Simulation summary

At the scalar-relativistic MP2 level, an isolated H⁰–Pb⁰ atom pair (lowest state identified, atoms colliding head-on, vs. initial relative kinetic energy) (remark: not checked against measurements) shows an apsis of the collision at 300 eV of 0.387 Å, an apsis of the collision at 1000 eV of 0.2304 Å and an apsis of the collision at 3000 eV of 0.1341 Å.
At the scalar-relativistic r²SCAN level, an isolated pair of neutral C and As atoms (lowest electronic state found, spin-unrestricted) shows a N↑ − N↓ at 0.9 Å separation of 1, a N↑ − N↓ at 1 Å separation of 1, a N↑ − N↓ at 1.1 Å separation of 1, a N↑ − N↓ at 1.2 Å separation of 1, a N↑ − N↓ at 1.3 Å separation of 1 and a N↑ − N↓ at 1.4 Å separation of 1.
At the rev-vdW-DF2//r²SCAN+rVV10 level, the reaction Cu* + 2 Cl* + 2 THF(g) → Cu vacancy + CuCl2(THF)2(g) at a top Cu atom (originally bonded to 4 Cl) on (001) surface of CuCl2 (cell area 1.67 nm²) (remark: not checked against measurements; a lower magnetic state may exist; its electronic state is in doubt) shows an overall reaction energy, normalised to the number of atoms removed of 1.57 eV.
At the r²SCAN+rVV10 level, an O atom (in Cl2HOTi; bonded to H and Ti, and to Ti of the surface) of the adsorbed product of the step O-TiCl3* + H2O → O-TiCl2(OH)* + HCl (earlier: TiCl4 binds at O-H and loses Cl as HCl) on hydroxyl-covered anatase TiO2(001) with a terminal OH density of 4.7 × 10¹⁴ cm⁻² (surface concentration Γ = 0.78 nm⁻²) (remark: the real surface's full reconstruction is left out; the product may have lower forms) shows an oxygen–hydrogen bond length of 0.96 Å, an oxygen–titanium bond length of 1.95 Å, an interatomic distance of the O-Ti bond (adsorbate to substrate) of 2.00 Å and a height relative to the topmost heavy atom of the surface before adsorption of 0.5 Å.